Computed values

Calculations on a zirconium-on-titanium substitution (ZrTi) in Cu3Au-type TiPt$_{3}$ (25% Zr doping) with HISS yield a density of electronic states g(E) within roughly 0.4 eV on either side of the Fermi level of 0.235 states/eV per atom.
With DFT-r2SCAN, we obtain for ScHfRuNi in F-43m a density of electronic states g(E) within roughly 0.4 eV on either side of the Fermi level of 0.619 states/eV per atom.
With DFT-PBEsol, we obtain for an oxygen-on-nitrogen substitution (ON) (next to 4 Nb and 2 Zr) in orthorhombic ZrNbCN in #25 (substituted fraction x = 1/8) a density of electronic states g(E) within roughly 0.4 eV on either side of the Fermi level of 0.302 states/eV per atom.
With r2SCAN-L, we obtain for a selenium-on-carbon substitution (SeC) (site 2 of 2) in monoclinic Lu$_{4}$B$_{3}$C$_{4}$ in #10 (substituted fraction x = 1/16) a density of electronic states g(E) within roughly 0.4 eV on either side of the Fermi level of 0.207 states/eV per atom.
With DFT-HSE06, we obtain for La2Ir2Cu in C2/m a density of electronic states g(E) within roughly 0.4 eV on either side of the Fermi level of 0.454 states/eV per atom.
With optB88-vdW, we obtain for a copper-on-magnesium substitution (CuMg) in AlB2-type magnesium diboride (6.25% Cu doping) a density of electronic states g(E) within roughly 0.4 eV on either side of the Fermi level of 0.229 states/eV per atom.
Calculations on the neutral zinc vacancy (VZn) in tetragonal ordered BaMg$_{0.75}$Zn$_{0.25}$ in #123 (32-site supercell) with DFT-HSE06 yield a density of electronic states g(E) within roughly 0.4 eV on either side of the Fermi level of 0.825 states/eV per atom.
Calculations on tetragonal LaSc$_{2}$O$_{4}$ in #141 with optB88-vdW yield a density of electronic states g(E) within roughly 0.4 eV on either side of the Fermi level of 0.432 states/eV per atom.
With MS-PBEl, we obtain for rhombohedral ordered Ga$_{0.6}$Al$_{0.4}$P$_{0.6}$Sb$_{0.4}$ in #160 a density of electronic states g(E) within roughly 0.4 eV on either side of the Fermi level of 0.033 states/eV per atom.
With DFT-PBEsol, we obtain for a cobalt-on-nickel substitution (CoNi) in monoclinic YNi$_{4}$Zn$_{8}$ in #12 (substituted fraction x = 1/8) a density of electronic states g(E) within roughly 0.4 eV on either side of the Fermi level of 0.560 states/eV per atom.
With DFT-HSE06, we obtain for a neutral hafnium-on-niobium antisite (HfNb) in trigonal HfTa$_{2}$NbN$_{4}$ in #156 (32-site supercell) a density of electronic states g(E) within roughly 0.4 eV on either side of the Fermi level of 0.159 states/eV per atom.
Calculations on a magnesium-on-indium substitution (MgIn) in orthorhombic CrPd$_{6}$In in #47 (substituted fraction x = 1/4) with DFT-HSE06 yield a density of electronic states g(E) within roughly 0.4 eV on either side of the Fermi level of 0.504 states/eV per atom, an electron spin polarization in an energy window around E$_{F}$ of -20.94 %, a total magnetic moment per cell of 2.023 Bohr magnetons and a maximum site-projected spin moment of 3.621 Bohr magnetons.
Calculations on neutral oxygen in an interstitial position (O$_{\mathrm{i}}$) in monoclinic PdAu in #12 (36-site supercell) with DFT-HSE06 yield a density of electronic states g(E) within roughly 0.4 eV on either side of the Fermi level of 0.398 states/eV per atom.
Calculations on AlB2-type titanium diboride in #191 with BEEF-vdW yield a density of electronic states g(E) within roughly 0.4 eV on either side of the Fermi level of 0.146 states/eV per atom.
With DFT (LDA), we obtain for TaV$_{2}$ Laves phase in #227 a density of electronic states g(E) within roughly 0.4 eV on either side of the Fermi level of 1.339 states/eV per atom.
Calculations on monoclinic TiMo$_{6}$ in #12 with mBEEF yield a density of electronic states g(E) within roughly 0.4 eV on either side of the Fermi level of 0.534 states/eV per atom.
Calculations on a gallium-on-zinc substitution (GaZn) (next to 3 Pd) in hexagonal Ba$_{4}$PdCuZn$_{2}$ in #187 (substituted fraction x = 1/8) with DFT-HSE06 yield a density of electronic states g(E) within roughly 0.4 eV on either side of the Fermi level of 0.734 states/eV per atom.
With r2SCAN+SOC, we obtain for tetragonal Nb$_{4}$RhPt$_{3}$ in #123 a density of electronic states g(E) within roughly 0.4 eV on either side of the Fermi level of 0.664 states/eV per atom.
With AM05, we obtain for monoclinic Ta$_{2}$Nb$_{2}$HfC$_{5}$ in #12 a density of electronic states g(E) within roughly 0.4 eV on either side of the Fermi level of 0.289 states/eV per atom.
With mBEEF, we obtain for Ga2AlN2As in P3m1 a density of electronic states g(E) within roughly 0.4 eV on either side of the Fermi level of 0.095 states/eV per atom.
Calculations on the neutral phosphorus vacancy (VP) in trigonal Ru$_{3}$P$_{2}$ in #164 (30-site supercell) with DFT-HSE06 yield a density of electronic states g(E) within roughly 0.4 eV on either side of the Fermi level of 0.426 states/eV per atom.
Calculations on the neutral zinc vacancy (VZn) in tetragonal AgCu$_{3}$Zn$_{4}$ in #123 (32-site supercell) with DFT-HSE06 yield a density of electronic states g(E) within roughly 0.4 eV on either side of the Fermi level of 0.217 states/eV per atom.
Calculations on a cadmium-on-aluminum substitution (CdAl) in hexagonal YPt$_{2}$Al$_{3}$ in #191 (substituted fraction x = 1/18) with r2SCAN+SOC yield a density of electronic states g(E) within roughly 0.4 eV on either side of the Fermi level of 0.373 states/eV per atom.
Calculations on neutral hydrogen in an interstitial position (H$_{\mathrm{i}}$) in hexagonal SrPt$_{3}$Ga$_{2}$ in #191 (36-site supercell) with SG4 yield a density of electronic states g(E) within roughly 0.4 eV on either side of the Fermi level of 0.293 states/eV per atom.
With MS0, we obtain for V substituting for Hf (site 1 of 2) in HfTa2WC4 in R3m (25% V) a density of electronic states g(E) within roughly 0.4 eV on either side of the Fermi level of 0.327 states/eV per atom.
Calculations on a neutral platinum-on-magnesium antisite (PtMg) in tetragonal Mg$_{2}$Pt$_{4}$AlSi$_{3}$ in #115 (40-site supercell) with DFT-r2SCAN yield a density of electronic states g(E) within roughly 0.4 eV on either side of the Fermi level of 0.362 states/eV per atom.
With DFT-r2SCAN, we obtain for Ba2SrInO in P4/mmm a density of electronic states g(E) within roughly 0.4 eV on either side of the Fermi level of 0.599 states/eV per atom.
Calculations on In substituting for Si in ZrNi2Si2 in I4/mmm (1 in 10) with optPBE-vdW yield a density of electronic states g(E) within roughly 0.4 eV on either side of the Fermi level of 0.640 states/eV per atom.
Calculations on a neutral indium-on-strontium antisite (InSr) (17-fold site) in monoclinic Sr$_{3}$Ag$_{2}$In$_{9}$ in #12 (28-site supercell) with r2SCAN+D3(BJ) yield a density of electronic states g(E) within roughly 0.4 eV on either side of the Fermi level of 0.284 states/eV per atom.
With DFT-PBEsol, we obtain for monoclinic Ni$_{8}$CuAu$_{2}$ in #12 a density of electronic states g(E) within roughly 0.4 eV on either side of the Fermi level of 1.442 states/eV per atom, an electron spin polarization in an energy window around E$_{F}$ of -53.72 %, a maximum site-projected spin moment of 0.629 Bohr magnetons and a ΔE$_{mix}$ vs. C2/m Ni$_{8}$Cu$_{3}$ and C2/m Ni$_{8}$Au$_{3}$ of -7.605 meV/atom.
With DFT-r2SCAN, we obtain for the neutral tungsten vacancy (VW) (next to 2 Se, 4 Te and 2 W) in a sheet of ordered WSe$_{0.5}$Te$_{1.5}$ (36-site supercell) a density of electronic states g(E) within roughly 0.4 eV on either side of the Fermi level of 0.234 states/eV per atom.
With DFT-HSE06, we obtain for Fe substituting for Ni in Sc3Ru2Ni in P4/mmm (1 in 4) a density of electronic states g(E) within roughly 0.4 eV on either side of the Fermi level of 0.364 states/eV per atom, an electron spin polarization in an energy window around E$_{F}$ of -3.15 %, a total magnetic moment per cell of 2.554 Bohr magnetons and a maximum site-projected spin moment of 3.106 Bohr magnetons.